Simulation summary

We ran HSE06 hybrid DFT on an Al atom occupying a Hf lattice site paired with a Ta atom occupying a Hf lattice site (Al_Hf–Ta_Hf) in ferroelectric orthorhombic hafnia (charge +1, spin 1/2, about C1 symmetry, nucleus: Ta with 7 O at 1.93 to 2.26 Å, part of the defect, 4.19 Å from the atom with the most spin) (remark: transition-metal guests' couplings missed their lab check; the PAW potential made test molecules' isotropic parts too large; the electron may be partly the host's own; the isotropic part lacks core polarization; in a test radical the isotropic part was over 25% off the all-electron value) and found that its principal ¹⁸¹Ta hyperfine value (smallest in size) is -0.33 MHz, its principal ¹⁸¹Ta hyperfine value (middle in size) is -0.52 MHz and its principal ¹⁸¹Ta hyperfine value (largest in size) is 0.53 MHz.